Computed values

formula; case; method; remark; result
Si(100)-(2×1), with one H on each dimer atom; etch step Br2(g) → Br (on its neighbour Si) + Br (on the site's own Si), with the surface's Si-Si parted (the first reaction of Br2 near the Si-Si back bond of (*Si)2(*SiH)SiH), 1.18 nm² cell; rev-vdW-DF2//r²SCAN+rVV10; "r2SCAN+rVV10 missed its lab check on barriers; another bond may react more easily"; "reaction barrier with respect to the adsorbed reactant 0.36 eV; ETS relative to the separated reactants -0.03 eV; transition-state energy relative to the final state, ETS − EFS 2.41 eV; overall activation barrier (maximum energy increase from any state to a subsequent one) 0.36 eV"
amorphous SiO₂ with an OH coverage of 4.1 nm⁻²; etch step (*O)3Si(OH) + HCl(g) → (*O)3SiCl + H2O(g) (HCl replacing OH), at a site where one Si atom starts bonded to O at 1.59, O at 1.61, O at 1.64, O at 1.65 Å, 1.45 nm² cell; HSE06-D3(BJ)//r²SCAN+rVV10; "r2SCAN+rVV10 missed its lab check on barriers; a lower path may exist; one patch of a glass that a learned potential made; one site of one small amorphous model; the surface is metastable, as it has a lower form"; "reaction barrier with respect to the adsorbed reactant 1.39 eV; ETS relative to the separated reactants 0.90 eV; reverse barrier from the adsorbed products 0.65 eV"